r²SCAN+rVV10 shifted to the HSE06 gap run on monoclinic CsBaVS4 [No. 11] finished: calculated absorption onset energy minus bandgap = 0.15 eV, direct-transition absorption onset at α = 10 × 10⁴ cm⁻¹ = 2.95 eV, α_direct at λ = 589 nm = 0.00 per μm, theoretical maximum power conversion efficiency of a 0.5 μm thick solar cell from direct absorption = 9.3 %
DFT (r2SCAN) run on HoPt2 [Fd-3m] finished: unscreened Drude plasma frequency ħω_p = 3.88 eV, energy of the lowest-lying plasmon = 12.34 eV, total solar absorptance of an opaque surface = 41 %, daylight transmittance of a 10 nm film = 12 %, average imaginary part of the interband relative permittivity (800–2500 nm) = 38